Relaxed structures from a DFT study of these cases:
- a regular Ge-Ge bond with added H and OH near the interface of GeO2 on Ge(001)
- a regular Ge-Ge bond near the interface of GeO2 on Ge(001)

They can include metastable forms and reference structures, such as a clean host or a free molecule. Learned potentials proposed many of the starting structures, and made any amorphous part.

A periodic cell (Ge124H8O64), relaxed in r2SCAN:
196
Lattice="11.3532 0 0 0 11.3532 0 0.4811 -0.3806 28.5721" pbc="T T T"
O 5.003 4.831 0.118
H 4.353 9.284 0.06
O 5.794 0.554 0.592
O 3.158 2.825 0.832
O 8.579 8.235 0.793
H 11.148 5.425 1.018
Ge 7.211 1.366 1.315
Ge 2.032 7.434 1.28
Ge 9.762 9.479 1.316
Ge 1.969 1.651 1.463
Ge 4.279 4.027 1.521
Ge 10.182 4.357 1.526
Ge 3.863 9.169 1.485
Ge 7.451 7.116 1.656
Ge 0.198 8.399 2.655
Ge 3.059 11.177 2.712
Ge 8.606 11.192 2.657
Ge 0.179 2.756 2.765
Ge 5.917 2.787 2.834
Ge 2.944 5.637 2.751
Ge 5.736 8.358 2.857
Ge 8.743 5.595 3.019
Ge 10.075 1.266 4.095
Ge 4.494 1.254 4.164
Ge 1.552 4.201 4.2
Ge 1.529 9.879 4.151
Ge 7.188 9.86 4.175
Ge 7.265 4.17 4.316
Ge 4.4 6.911 4.278
Ge 10.217 7.044 4.262
Ge 3.024 2.725 5.534
Ge 8.712 2.692 5.605
Ge 2.966 8.425 5.584
Ge 8.68 8.454 5.569
Ge 0.124 11.261 5.591
Ge 5.819 5.548 5.712
Ge 0.202 5.588 5.689
Ge 5.859 11.256 5.666
Ge 1.581 1.335 6.981
Ge 10.108 4.138 7.037
Ge 7.275 7.025 7.02
Ge 4.406 9.823 7.025
Ge 10.076 9.848 7.029
Ge 7.292 1.311 7.062
Ge 4.401 4.102 7.061
Ge 1.61 7.009 7.075
Ge 2.992 -0.088 8.413
Ge 8.676 5.579 8.421
Ge 0.15 8.425 8.44
Ge 8.693 -0.105 8.481
Ge 0.19 2.737 8.45
Ge 5.85 2.715 8.462
Ge 3.015 5.564 8.475
Ge 5.844 8.42 8.453
Ge 7.263 4.17 9.845
Ge 1.591 9.838 9.838
Ge 4.412 1.307 9.864
Ge 10.135 1.306 9.876
Ge 1.59 4.153 9.899
Ge 4.444 6.983 9.883
Ge 10.083 6.996 9.85
Ge 7.257 9.838 9.891
Ge 8.703 2.76 11.232
Ge 0.207 -0.122 11.288
Ge 5.822 -0.097 11.29
Ge 3.023 2.725 11.311
Ge 5.844 5.548 11.296
Ge 11.515 5.61 11.27
Ge 3.011 8.434 11.263
Ge 8.669 8.396 11.295
Ge 7.247 1.384 12.635
Ge 1.63 1.271 12.73
Ge 10.112 4.167 12.658
Ge 1.586 7.033 12.686
Ge 7.23 6.976 12.717
Ge 4.41 9.837 12.725
Ge 10.141 9.797 12.686
Ge 4.431 4.152 12.751
Ge 8.684 -0.069 13.946
Ge 11.55 2.743 14.036
Ge 8.657 5.535 14.082
Ge 2.978 5.611 14.104
Ge 5.773 8.375 14.14
Ge 3.047 -0.124 14.229
Ge 5.865 2.727 14.173
Ge 11.556 8.411 14.184
Ge 7.273 9.883 15.331
Ge 10.089 1.301 15.357
Ge 1.636 4.116 15.489
Ge 10.146 6.844 15.489
Ge 7.256 4.191 15.592
Ge 4.277 7.035 15.639
Ge 4.523 1.262 15.657
Ge 1.607 9.822 15.701
Ge 8.87 8.59 16.576
H 1.51 1.42 16.667
Ge 0.417 0.334 16.761
Ge 8.934 2.88 16.781
Ge 3.346 3.036 16.922
Ge 11.345 5.226 16.888
Ge 5.642 5.491 16.935
Ge 5.99 11.121 16.947
O 10.274 9.617 17.122
Ge 2.93 8.399 17.286
H 10.996 9.014 17.335
O 10.123 4.04 17.351
O 4.52 4.241 17.51
H 6.894 0.604 17.85
H 0.543 5.657 18.224
O 8.114 8.482 18.178
O 8.433 2.142 18.321
O 6.267 6.385 18.332
O 11.141 0.592 18.414
O 2.625 2.503 18.448
Ge 4.655 9.717 18.44
O 2.023 7.396 18.533
O 10.585 7.506 19.338
O 3.898 11.09 19.275
O 1.032 9.704 19.457
O 6.771 3.913 19.597
Ge 9.119 8.46 19.621
O 5.429 8.747 19.715
Ge 8.266 3.003 19.827
Ge 6.363 7.271 19.846
Ge 0.888 7.989 19.752
Ge 11.121 10.88 19.777
Ge 2.682 3.04 20.1
O 9.674 3.968 20.162
O 9.62 10.043 20.188
O 3.893 4.275 20.329
O 1.167 3.812 20.462
O 7.934 7.626 20.594
Ge 5.564 4.44 20.771
Ge 3.969 0.259 20.932
O 11.684 0.519 21.07
O 2.941 1.649 21.119
O 5.751 6.152 21.077
O 8.063 1.888 21.155
O 5.625 0.662 21.332
Ge 10.995 3.873 21.3
O 1.169 7.635 21.44
O 3.464 10.277 21.925
Ge 6.595 1.887 22.109
O 10.883 5.396 22.105
O 5.894 3.492 22.205
O 10.733 2.678 22.533
O 5.653 8.452 22.578
Ge 11.271 1.025 22.674
Ge 0.388 6.744 22.754
Ge 4.392 9.529 23.195
O 10.032 -0.026 23.258
O 3.396 2.841 23.65
O 10.406 7.57 23.579
O 7.009 1.501 23.743
O 7.676 6.422 23.689
Ge 6.087 7.182 23.737
O 1.277 0.956 23.774
O 1.68 6.286 23.844
O 4.637 6.154 23.928
H 3.91 3.554 24.049
O 3.195 8.649 24.114
O 5.005 10.844 24.175
Ge 3.159 6.953 24.529
Ge 2.085 2.247 24.631
Ge 9.209 6.735 24.585
O 7.907 10.335 24.649
Ge 6.555 0.095 24.662
Ge 9.508 -0.292 24.91
O 0.971 3.569 24.871
O 10.022 5.264 25.09
O 5.995 8.221 25.165
O 10.473 9.772 25.563
H 9.486 0.96 25.762
Ge 11.215 4.327 25.969
O 8.712 7.635 26.017
O 2.778 1.567 26.085
O 6.412 0.687 26.305
O 3.063 6.693 26.258
Ge 7.066 8.013 26.513
O 1.693 10.21 26.481
O 10.364 3.016 26.778
O 11.804 7.742 26.919
Ge 11.524 9.459 26.894
Ge 2.643 0.169 27.104
O 0.829 5.116 27.208
O 6.375 6.61 27.285
Ge 1.726 6.629 27.418
O 6.886 9.453 27.493
O 4.185 10.785 27.486
Ge 5.927 10.941 27.562
O 8.114 4.359 27.655
Ge 9.351 3.229 28.207
Ge 6.943 5.419 28.44
O 10.801 9.932 28.422
O 1.764 0.637 28.543
O 8.598 1.656 28.515

A periodic cell (Ge124H8O64), relaxed in r2SCAN:
196
Lattice="11.3532 0 0 0 11.3532 0 0.4811 -0.3806 28.5721" pbc="T T T"
O 5.004 4.817 0.113
H 4.335 9.276 0.054
O 5.786 0.564 0.596
O 3.162 2.813 0.826
O 8.577 8.219 0.788
H 11.143 5.415 1.016
Ge 7.215 1.36 1.316
Ge 2.03 7.422 1.283
Ge 9.762 9.46 1.319
Ge 1.965 1.639 1.439
Ge 4.28 4.015 1.517
Ge 10.179 4.346 1.526
Ge 3.857 9.155 1.483
Ge 7.45 7.1 1.655
Ge 2.94 5.62 2.748
Ge 0.192 8.377 2.658
Ge 3.047 11.164 2.701
Ge 8.601 11.175 2.653
Ge 0.175 2.736 2.754
Ge 5.916 2.775 2.834
Ge 5.73 8.341 2.852
Ge 8.738 5.58 3.022
Ge 10.069 1.248 4.089
Ge 1.521 9.862 4.147
Ge 4.485 1.238 4.155
Ge 1.547 4.181 4.193
Ge 7.18 9.843 4.17
Ge 7.259 4.154 4.318
Ge 4.394 6.894 4.275
Ge 10.212 7.026 4.266
Ge 3.016 2.706 5.531
Ge 8.705 2.671 5.603
Ge 2.957 8.405 5.581
Ge 8.669 8.437 5.566
Ge 0.112 11.238 5.588
Ge 5.809 5.529 5.711
Ge 0.195 5.563 5.686
Ge 5.846 11.236 5.659
Ge 1.57 1.311 6.971
Ge 10.101 4.114 7.035
Ge 7.266 7.006 7.016
Ge 4.395 9.803 7.021
Ge 10.06 9.828 7.032
Ge 7.28 1.289 7.058
Ge 4.391 4.083 7.061
Ge 1.601 6.986 7.072
Ge 2.978 -0.11 8.407
Ge 0.177 2.704 8.444
Ge 8.664 5.556 8.414
Ge 5.831 8.397 8.447
Ge 11.488 8.397 8.437
Ge 5.839 2.691 8.46
Ge 3.002 5.54 8.478
Ge 8.674 11.228 8.486
Ge 7.255 4.147 9.841
Ge 1.571 9.817 9.827
Ge 4.397 1.282 9.861
Ge 10.119 1.286 9.882
Ge 1.579 4.111 9.891
Ge 4.432 6.965 9.881
Ge 10.07 6.965 9.85
Ge 7.235 9.813 9.892
Ge 8.691 2.744 11.242
Ge 0.191 -0.148 11.287
Ge 5.79 -0.128 11.293
Ge 3.011 2.693 11.319
Ge 5.834 5.522 11.286
Ge 11.494 5.551 11.256
Ge 2.991 8.418 11.252
Ge 8.652 8.371 11.29
Ge 7.222 1.358 12.623
Ge 1.575 6.976 12.638
Ge 1.617 1.231 12.74
Ge 4.428 4.127 12.748
Ge 10.103 4.135 12.692
Ge 7.215 6.948 12.708
Ge 4.356 9.83 12.738
Ge 10.122 9.772 12.683
Ge 8.648 -0.095 13.938
Ge 11.557 2.699 14.065
Ge 8.649 5.531 14.099
Ge 2.972 5.592 14.086
Ge 5.728 8.344 14.1
Ge 11.522 8.308 14.123
Ge 5.84 2.689 14.177
Ge 2.987 -0.156 14.29
Ge 7.223 9.824 15.286
Ge 10.058 1.274 15.367
Ge 1.64 4.11 15.486
Ge 10.119 6.843 15.527
Ge 7.251 4.163 15.574
Ge 4.271 7.015 15.628
Ge 4.485 1.264 15.702
Ge 1.538 9.658 15.667
Ge 8.947 8.714 16.515
H 10.099 9.741 16.468
Ge 11.55 0.007 16.777
Ge 8.937 2.883 16.79
Ge 11.356 5.23 16.883
Ge 5.668 5.494 16.901
Ge 6.018 11.126 16.904
Ge 3.352 3.094 16.961
O 1.668 0.966 17.069
Ge 2.957 8.401 17.292
O 10.169 4.005 17.353
O 4.543 4.284 17.56
H 6.966 0.588 17.779
H 1.674 1.499 17.89
H 0.577 5.675 18.207
O 6.392 6.469 18.209
O 8.353 8.807 18.188
O 10.665 0.035 18.329
O 8.443 2.167 18.343
Ge 4.697 9.751 18.409
O 2.495 2.794 18.515
O 2.116 7.445 18.611
O 3.982 -0.217 19.265
O 10.691 7.543 19.293
O 6.835 3.977 19.631
Ge 9.206 8.427 19.661
O 5.502 8.773 19.667
O 1.121 9.775 19.711
Ge 8.312 3.031 19.846
Ge 6.387 7.268 19.773
Ge 0.964 8.032 19.803
Ge 11.061 10.799 19.914
Ge 2.684 3.109 20.22
O 9.75 3.963 20.161
O 3.957 4.26 20.422
O 7.99 7.498 20.478
O 9.712 9.857 20.54
O 1.232 3.901 20.738
Ge 5.627 4.475 20.814
Ge 4.007 0.282 20.926
O 11.478 0.776 20.936
O 5.726 6.203 21.014
O 2.888 1.607 21.077
O 8.101 1.923 21.18
O 5.632 0.77 21.344
Ge 10.976 3.929 21.401
O 1.215 7.593 21.477
O 3.525 10.281 21.902
Ge 6.641 1.941 22.147
O 10.803 5.465 22.169
O 5.996 3.57 22.266
Ge 11.241 1.099 22.643
O 10.664 2.745 22.639
O 5.707 8.467 22.594
Ge 0.404 6.764 22.801
O 10.094 -0.046 23.234
Ge 4.431 9.537 23.19
O 3.416 2.868 23.606
O 1.312 0.993 23.656
O 7.714 6.452 23.713
O 10.453 7.613 23.654
O 7.048 1.519 23.771
Ge 6.125 7.21 23.771
O 4.675 6.177 23.943
O 1.703 6.281 23.876
H 3.93 3.573 24.019
O 3.225 8.659 24.098
O 5.037 10.862 24.161
Ge 3.187 6.967 24.538
Ge 2.109 2.248 24.58
Ge 9.244 6.752 24.623
O 7.942 10.344 24.628
Ge 6.587 0.098 24.667
Ge 9.542 -0.283 24.886
O 0.993 3.555 24.873
O 10.048 5.27 25.114
O 6.028 8.251 25.194
O 10.478 9.785 25.581
H 9.523 0.989 25.706
O 2.809 1.521 26.008
Ge 11.242 4.32 25.976
O 8.735 7.636 26.06
O 6.444 0.673 26.313
O 3.091 6.725 26.27
Ge 7.088 8.013 26.549
O 1.708 10.189 26.474
O 10.383 3.012 26.782
O 0.458 7.73 26.913
Ge 11.536 9.449 26.899
Ge 2.659 0.159 27.074
O 0.872 5.104 27.203
O 6.382 6.6 27.288
Ge 1.745 6.631 27.419
O 6.907 9.451 27.529
O 4.199 10.778 27.467
O 8.114 4.342 27.646
Ge 5.939 10.935 27.57
Ge 9.356 3.219 28.204
Ge 6.947 5.401 28.439
O 10.827 9.915 28.435
O 1.774 0.66 28.497
O 8.607 1.644 28.514

A periodic cell (Ge124H8O64), relaxed in HSE06:
196
Lattice="11.3532 0 0 0 11.3532 0 0.4811 -0.3806 28.5721" pbc="T T T"
O 4.976 4.843 0.14
H 4.289 9.311 0.069
O 5.797 0.538 0.573
O 8.567 8.228 0.811
O 3.138 2.811 0.861
H 11.143 5.418 1.028
Ge 7.197 1.345 1.319
Ge 2.015 7.418 1.294
Ge 9.753 9.462 1.332
Ge 1.95 1.635 1.472
Ge 4.257 4.016 1.527
Ge 10.167 4.354 1.533
Ge 3.832 9.161 1.503
Ge 7.432 7.105 1.647
Ge 0.173 8.37 2.666
Ge 3.022 11.159 2.733
Ge 8.581 11.169 2.664
Ge 0.147 2.733 2.761
Ge 5.89 2.762 2.831
Ge 2.916 5.617 2.757
Ge 5.71 8.336 2.855
Ge 8.71 5.578 3.019
Ge 10.044 1.244 4.096
Ge 4.464 1.234 4.165
Ge 1.519 4.176 4.196
Ge 7.156 9.835 4.173
Ge 1.491 9.851 4.16
Ge 7.233 4.146 4.313
Ge 4.37 6.891 4.278
Ge 10.186 7.02 4.265
Ge 2.987 2.699 5.529
Ge 8.675 2.664 5.602
Ge 2.929 8.396 5.583
Ge 8.64 8.424 5.563
Ge 11.433 11.229 5.595
Ge 5.781 5.518 5.708
Ge 0.163 5.555 5.684
Ge 5.821 11.227 5.662
Ge 1.542 1.304 6.969
Ge 10.068 4.109 7.032
Ge 7.238 6.994 7.012
Ge 4.366 9.795 7.019
Ge 10.023 9.816 7.029
Ge 7.25 1.282 7.057
Ge 4.359 4.072 7.056
Ge 1.569 6.974 7.068
Ge 0.145 2.697 8.435
Ge 8.628 5.54 8.414
Ge 5.802 8.387 8.437
Ge 11.449 8.382 8.427
Ge 2.946 11.234 8.403
Ge 5.801 2.679 8.455
Ge 2.966 5.524 8.469
Ge 8.636 11.213 8.481
Ge 7.216 4.126 9.838
Ge 10.03 6.955 9.845
Ge 1.534 9.801 9.809
Ge 4.36 1.274 9.861
Ge 10.084 1.275 9.86
Ge 1.542 4.101 9.888
Ge 4.402 6.948 9.857
Ge 7.191 9.807 9.891
Ge 8.645 2.706 11.23
Ge 11.451 5.537 11.249
Ge 2.957 8.393 11.217
Ge 5.745 -0.138 11.3
Ge 2.969 2.68 11.317
Ge 5.792 5.509 11.271
Ge 8.61 8.362 11.281
Ge 11.507 11.197 11.258
Ge 7.186 1.331 12.642
Ge 1.548 6.965 12.612
Ge 1.57 1.206 12.727
Ge 4.389 4.118 12.735
Ge 10.054 4.101 12.664
Ge 7.169 6.937 12.69
Ge 4.292 9.806 12.716
Ge 10.085 9.779 12.654
Ge 8.619 -0.128 13.962
Ge 11.5 2.665 14.045
Ge 8.616 5.515 14.056
Ge 2.917 5.573 14.07
Ge 5.682 8.343 14.075
Ge 11.516 8.346 14.064
Ge 5.808 2.695 14.167
Ge 2.917 11.155 14.278
Ge 7.203 9.784 15.301
Ge 9.994 1.273 15.386
Ge 10.141 6.873 15.395
Ge 1.581 4.072 15.454
Ge 4.441 1.222 15.629
Ge 7.204 4.192 15.568
Ge 4.212 7.017 15.592
Ge 1.46 9.638 15.707
Ge 8.497 8.19 16.539
Ge 11.486 0.025 16.812
Ge 8.882 2.918 16.783
Ge 11.308 5.254 16.797
Ge 3.27 2.988 16.884
Ge 5.546 5.464 16.885
Ge 5.973 11.126 16.875
O 1.601 1.022 16.965
H 7.513 7.168 17.117
O 10.054 4.117 17.296
Ge 2.926 8.372 17.299
O 4.534 4.119 17.386
H 6.91 0.618 17.738
H 1.667 1.439 17.846
O 9.116 9.13 17.925
H 0.549 5.745 18.095
O 8.418 2.215 18.343
O 10.783 0.191 18.428
O 5.835 6.356 18.395
Ge 4.63 9.792 18.403
O 2.548 2.699 18.504
O 2.155 7.374 18.617
O 3.949 -0.186 19.287
O 10.737 7.389 19.457
Ge 9.346 8.463 19.515
O 5.513 8.855 19.641
O 1.122 9.677 19.582
O 7.016 4.14 19.685
Ge 6.285 7.305 19.779
Ge 1.01 7.95 19.82
Ge 8.409 3.079 19.85
Ge 11.154 10.772 19.933
O 7.993 7.537 20.046
O 9.925 3.881 20.113
Ge 2.813 3.164 20.159
O 4.096 4.324 20.245
O 9.794 9.828 20.52
O 1.377 3.966 20.699
Ge 5.72 4.547 20.795
Ge 4.073 0.328 20.938
O 0.387 0.612 21.025
O 3.08 1.741 21.119
O 5.854 6.261 21.135
O 8.15 1.991 21.187
O 5.723 0.746 21.326
Ge 11.127 3.917 21.367
O 1.288 7.601 21.508
O 3.564 10.351 21.929
Ge 6.678 1.964 22.123
O 5.98 3.564 22.208
O 10.904 5.421 22.176
O 10.834 2.697 22.562
O 5.709 8.501 22.58
Ge 11.412 1.064 22.675
Ge 0.444 6.761 22.802
Ge 4.457 9.576 23.204
O 10.236 -0.04 23.274
O 10.464 7.581 23.63
O 1.456 1.024 23.713
O 3.482 2.975 23.742
O 7.728 6.47 23.663
Ge 6.133 7.214 23.716
O 7.046 1.576 23.762
O 4.681 6.202 23.932
O 1.726 6.318 23.905
O 3.265 8.684 24.11
H 3.977 3.679 24.17
O 5.087 10.881 24.172
Ge 9.245 6.742 24.596
Ge 3.212 6.996 24.551
O 7.985 10.415 24.571
Ge 6.626 0.148 24.657
Ge 2.168 2.307 24.658
Ge 9.588 -0.261 24.886
O 0.977 3.548 24.909
O 10.039 5.27 25.117
O 6.054 8.237 25.148
O 10.436 9.788 25.646
H 9.567 1.019 25.695
Ge 11.231 4.333 25.991
O 8.719 7.612 26.027
O 2.819 1.598 26.111
O 6.482 0.669 26.315
O 3.105 6.741 26.279
O 1.67 10.28 26.445
Ge 7.08 7.994 26.517
O 10.369 3.04 26.806
O 0.513 7.78 26.942
Ge 11.547 9.484 26.922
Ge 2.67 0.182 27.096
O 0.859 5.142 27.199
O 6.382 6.587 27.263
Ge 1.761 6.643 27.425
O 4.209 10.778 27.425
O 6.879 9.428 27.489
Ge 5.944 10.924 27.547
O 8.075 4.314 27.68
Ge 9.339 3.22 28.22
Ge 6.921 5.404 28.433
O 1.796 0.612 28.541
O 10.854 9.916 28.47
O 8.621 1.643 28.556
